DFT results

* bare anatase TiO$_{2}$(101) slab, ordered monolayer of the sulfonic acid C8H18O3S (R-SO3H → RSO3* + H*, R = octyl, H* on a surface anion), 3.45 molecules per nm², 2 per cell: BEEF-vdW on rev-vdW-DF2 geometries (remark: this kind of calculation missed its lab check; such changes were mostly too negative) work function shift ΔΦ on coating (vacuum-level step, excluding band bending) -0.75 eV
* Pt (Fm-3m), coherent twin boundary on (111): r2SCAN meta-GGA (remark: rough) dilatation normal to the fault plane 0.04 Å